BEEF-vdW gives a sheet of GaAlSe3 an ionisation energy of 6.37 eV.